Computed values

At the WC level, orthorhombic Ag4Ga7Al in Amm2 shows a near-Fermi-level density of states (DOS, window half-width ≈ 0.4 eV) of 0.326 states/eV per atom. According to DFT-PBE, orthorhombic AlIn3PAs3 in Amm2 has a heat of formation of -0.29 eV/atom. According to non-SCC DFTB (tight binding), 3C-SiC in F-43m has a ΔE (vs. R3m phase) of -6.43 meV/atom. According to DFT-PBEsol, tetragonal GeBiSbS4 in I-4m2 has a lowest q = 0 optical phonon frequency ν_opt (minus sign if imaginary) of -118.7 cm⁻¹.